Computed values

hybrid DFT (HSE06) run on monoclinic ZrO2 [P21/c], oxygen self-interstitial adjacent to tantalum at the zirconium position (O(i)–Ta(Zr)), charge 0, spin 1/2, about C1 symmetry, nucleus: Zr with 7 O at 2.06 to 2.30 Å, 3.12 Å from the atom with the most spin (remark: this charge is never the stable one; the isotropic part lacks core polarization) finished: Zr-91 spin-dipolar hyperfine constant A_dip (A∥ = A_iso + 2A_dip) = 0.23 MHz